Calculated properties

## reaction HCO* → CH* + O* on Ni-terminated δ-Ni2Si(100) (axes b < a < c) precovered with 15.3 Si per nm², supercell area of 1.05 nm²
harmonic transition-state theory on r2SCAN+rVV10//rev-vdW-DF2 results
remark: the same calculation in rev-vdW-DF2 missed its lab check on clean surfaces' barriers
log10 of the rate constant of the forward reaction in s⁻¹ at 200 °C: 6.4
log10 of the rate constant of the forward reaction in s⁻¹ at 300 °C: 7.6
log10 of the rate constant of the forward reaction in s⁻¹ at 400 °C: 8.5
300 °C reverse rate constant per site at unit coverages, log10(k/s⁻¹): -9.6

## elementary step CH3CH2CH* → CH3CH2C* + H* on D0₂₃-type ZrAl3(110) with Al termination
rev-vdW-DF2 results
C-H bond length in the transition state (breaking bond): 1.72 Å
imaginary frequency of the transition state (magnitude, rigid slab): 913 cm⁻¹
net Bader charge on the adsorbate in the activated complex: -2.04 e
ΔE_ZPE‡ for the forward reaction: -0.16 eV

## La2O3(0001) (hexagonal phase, clean surface), C atom (in C3H9Si; bonded to 3 H and Si; one of 3 alike) of reacted SiHMe3 (split into C3H9Si (on O) and H (on La)), θ = 0.83 nm⁻²
r2SCAN ΔSCF on r2SCAN+rVV10 geometries results
remark: its lab check passed, but had no case like this; other products may be lower; a little less sure, as it converged slowly
C 1s BE (vs. E_vac of the adsorbate-free surface, one-point calibration to experiment): 288.92 eV

## an O vacancy with added H near the interface of HfO2/SiO2 on Si(001) (model 2), 2.6 Å into the amorphous SiO2 from interface 1, the upper (001) face of Si against SiO2
HISS results
remark: one site in one model; not checked against measurements
E_bind of H (isolated-atom reference, positive = stable against loss of the atom), same charge +1 with and without the atom: 4.26 eV
E_bind of H (isolated-atom reference, positive = stable against loss of the atom), same charge 0 with and without the atom: 2.74 eV
binding energy referenced to a single H atom in vacuum (p-type limit with E_F at the Si VBM, positive for exothermic binding): 3.27 eV
energy gained on binding a free hydrogen atom when the Fermi level lies at silicon mid-gap: 2.74 eV
binding energy E_b with respect to a free H atom (E_F at the Si CBM, E_b > 0 if bound): 2.89 eV

## polar orthorhombic (Pca21) ZrO2 with Y on 6.25% of the cation sites and Cl on 3.12% of the anion sites, stress-free, one quasi-random Zr30Y2O62Cl2 cell, uniform polarization reversal with the polar and spacer layers swapping roles
DFT-PBEsol results
remark: not checked against measurements
energy difference between the reversed and initial states at fixed dopant positions: 51.6 meV per formula unit
P_s = ΔP/2 along the c axis: 45.9 μC/cm²

## gas-phase dissociation CuH(dmap)⁺ (rearranged) → CuH + dmap⁺ (rearranged), dmap: 1-dimethylamino-2-propoxo
ωB97M-V//ωB97X-D3(BJ) results
remark: not checked against measurements
fragmentation energy at 0 K: 1.79 eV

## CuCl(110) slab, reaction Cu* + Cl* + THF(g) → Cu vacancy + CuCl(THF)(g) at a top Cu atom (originally bonded to 3 Cl), 1.60 nm² supercell
RPBE//r2SCAN+rVV10 results
remark: not checked against measurements; the whole slab distorted, so it may not be the real surface
energy change of the overall reaction per etched atom: 0.45 eV

## SiMe3(NHSiMe3) adsorbed on bare In0.5Ga0.5As(110), molecular adsorption, coverage 0.51 nm⁻²
ωB97M-V//r2SCAN+rVV10 results
remark: the same calculation in r2SCAN+rVV10 missed its lab check; the alloy is an ordered stand-in
ΔE_ads (negative means binding): -1.13 eV

## the gas-phase ligand exchange IrF6 + GeH4 → IrHF5 + GeH3F
ωB97X-D3(BJ) results
d(Ir–H) of the new bond in the first product: 1.59 Å
Mayer bond order (MBO) of the newly formed Ir–H bond in the first product: 0.88
Hirshfeld partial charge on the Ir atom of the first product: 0.77 e
interatomic distance R(Ge-F) of the newly created bond in the second product: 1.75 Å
Ge–F Mayer bond order in the second product (new bond): 0.92
partial atomic charge of germanium in the second product (Hirshfeld method): 0.41 e

## amorphous In-Zn oxide (In:Zn = 2:1), In atom (bonded to 6 O; 2.44 Å from the defect) at interstitial H (charge -1; as a hydroxyl; nearest metals In at 2.4 Å, In at 2.5 Å, In at 2.6 Å, Zn at 2.6 Å and In at 2.9 Å)
DFT (r2SCAN) results
remark: not checked against measurements; a learned potential made the glass; the structure isn't a minimum in HSE06; it may ionize in a larger cell; metals trap two of the electrons, and in HSE06 such forms are almost never as stable as charge +1; includes a lasting rearrangement of the glass; without the cell's charged background, about 0.2 eV higher per unit of positive charge; with the core hole its sign may differ
initial-state In 1s core-level binding energy shift relative to the In average in the defect-free film: 0.25 eV
ΔE_B(In 1s, initial state) with respect to the same site in the defect-free cell: 0.11 eV

## sinoite (disilicon dinitride oxide), antisite N on the O sublattice, μ_tot(q = 0) = 1 μB, μ_tot(q = -1) = 0 μB
HSE06 + one-dimensional multiphonon theory results
remark: from an extrapolated curve; other routes probably dominate; near or past the s-wave limit, so it only shows fast capture; such values missed their lab check badly, and real capture can be far faster
direct nonradiative multiphonon hole capture cross section at T = 300 K, initial charge state -1: 6.1e-15 cm²
direct nonradiative multiphonon hole capture cross section at T = 150 K, initial charge state -1: 7.7e-15 cm²
direct nonradiative multiphonon hole capture cross section at T = 450 K, initial charge state -1: 7.7e-15 cm²
nonradiative hole capture coefficient at 300 K, direct multiphonon emission, for a centre initially in charge state -1: 4.7e-08 cm³/s
apparent activation energy E_σ for hole capture at charge -1, from the cross-section near 300 K: 0.01 eV

## gaseous Li2(hmds)2(C4H10O)2 (C4H10O has SMILES CCOCC), from the crystal with space group P-4n2, 2 formula units per primitive cell
rev-vdW-DF2 results
lowest harmonic wavenumber: 19 cm⁻¹

## reaction AlCl3* → AlCl2* + Cl* on Al/Sc-terminated Al3Sc(111) precovered with 2.5 (MeCp) per nm², supercell area of 2.03 nm²
harmonic transition-state theory on rev-vdW-DF2 results
remark: this method missed its lab check on clean surfaces' barriers; the saddle has no imaginary mode on a rigid slab; the surface itself rearranges; the layer rearranges into a higher form than its reference, and a lower one may exist; may include a further rebuilding of the surface; may be too fast, as any rise to the separated fragments isn't counted
log10 of the reactive sticking coefficient at 300 °C, neglecting site blocking by the layer: 0.0

## aqueous oxidation of the Si-Si bond of SiH(OSiH3)2-SiH3 (a cluster model of silicon's native oxide) by ClO⁻, 1 M etchant, +3 explicit H2O, multi-step oxidation
r2SCAN-D4/SMD//B3LYP-D4 results
remark: this method missed its lab check; only the oxidant's O transfer was searched, and its Cl transfer may be much faster
free energy of activation ΔG_act (25 °C, max. rise from reactants or any prior minimum): 35.1 kJ mol⁻¹
log10 of the pseudo-first-order Eyring rate constant per bond in s⁻¹ at 25 °C and 1 mol/L etchant: 6.6

## reaction NH* → H* + N* on Al/Ni-terminated NiAl(110) precovered with 7.5 Al(CH3) per nm², supercell area of 0.94 nm²
optB88-vdW//rev-vdW-DF2 results
remark: the same calculation in rev-vdW-DF2 missed its lab check on clean surfaces' barriers; an adsorbed state may be short-lived; the barrier may be too high, as the path starts above the reactants' lowest state; the surface itself rearranges; the layer rearranges into a higher form than its reference, and a lower one may exist
energy barrier for the surface reaction from the adsorbed initial state: 2.81 eV

## polar orthorhombic (Pca21) HfO2 with Al on 12.5% of the cation sites and compensating vacancies on 3.12% of the O sites, -2% biaxial strain relative to the polar phase's (111) plane, lowest-energy orientation for this phase, one Hf28Al4O62 SQS cell
DFT (LDA) results
remark: not checked against measurements
min(a_pc, b_pc, c_pc): 4.898 Å
intermediate-length cell edge in the pseudocubic setting: 4.936 Å
longest pseudocubic lattice constant: 5.133 Å

## aqueous-phase F⁻ plus NH4⁺ step cleaving the Ge-Ge bond of GeH(GeH3)2-GeH3 (cluster representation of germanium), 3 additional explicit water molecules, 1 M preassociated etchant, direct pathway without adduct formation
PBE0-D3(BJ)/SMD//B3LYP-D4 results
remark: this method missed its lab check; the change with temperature is unreliable; ωB97M-V's barriers for Ge and SiGe are far above those from measured etch rates
per-bond log10 TST rate (rate in s⁻¹) for 1 M preassociated etchant at T = 80 °C: -12.7

## dissociation of adsorbed Cp into adsorbed cyclo[CCHCHCHCH] and an adsorbed H atom on Ir(100)
optB88-vdW//rev-vdW-DF2 results
remark: not checked against measurements
ΔE_r (each adsorbed species calculated separately): 0.60 eV

## anatase titania [I41/amd, No. 141], Ti vacancy defect, M_tot = 2 μ_B at q = 0, M_tot = 1 μ_B at q = -1, metastable state at q = 0
DD-r2SCAN + one-dimensional multiphonon theory with HSE06 coupling results
remark: one charge is never the lowest (negative U); one vibration describes it poorly; other routes probably dominate; such values missed their lab check badly, and real capture can be far faster
direct multiphonon electron capture cross-section at 300 K, charge state 0: 1.2e-20 cm²

## Cu [Fm-3m], randomly placed Cl atoms on Cu sites, 5.8 per 100 lattice sites, atoms at rest, averaged over directions
r2SCAN + Kubo-Greenwood on PBEsol geometries results
electrical resistivity in the T → 0 limit: 51.9 uOhm cm
residual resistivity per unit defect concentration: 9.0 μΩ cm per % of sites

## initially bare bixbyite In2O3(111), after adsorbing 10.1 HCl per nm², removal of one surface atom as InCl3(g), 1.78 nm² cell
RPBE//r2SCAN+rVV10 results
remark: not checked against measurements; a rebuilt layer, which a real surface needn't reach; an upper bound
removal energy of the most easily removed site found, with surface species providing any ligands: 0.20 eV

## thermal ALD of Ru on Ru(10-11) from Ru(dmbd)(CO)3, then HCOOH, doses: 10 Pa for 2 s then 100 Pa for 10 s, with 5 s purges, dmbd: 2,3-dimethylbutadiene
a mean-field microkinetic model on RPBE//rev-vdW-DF2 (worse than guessing on published processes) results
remark: this model missed its lab check; the precursor already loosens a ligand as it lands; the model has no sink for the precursor's carbon, so any that stays limits growth; no sign that the precursor is stable
upper bound of the ALD temperature window, 50–400 °C scan: 400 °C

## (0001)-oriented α-Al2O3 with its surface hydroxylated to 15.3 bridging OH per nm², C atom (in CH3AlClO3; bonded to 2 H, O and Al) of the adsorbed product of the step O-AlMeCl* + O3 → O-AlCl(CH2-OOOH)* (earlier: AlMe2Cl monomer binds at O-H and loses Me as CH4), θ = 0.73 nm⁻²
HSE06 ΔSCF on r2SCAN+rVV10 geometries results
remark: its lab check passed, but had no case like this; the product may have lower forms
C 1s BE (vs. E_vac of the adsorbate-free surface, one-point calibration to experiment): 288.98 eV

## alpha-quartz silicon dioxide, complex formed by C substituting for Si and F substituting for O, M_tot = 0 μ_B at q = +1, M_tot = 1 μ_B at q = 0, metastable state at q = 0
DD-r2SCAN results
remark: such values missed their lab check
emission linewidth at 0 K for electron capture by the +1 charge state: 0.61 eV
0 K emission peak width (FWHM) for capture of a VBM hole by the 0 charge state: 0.95 eV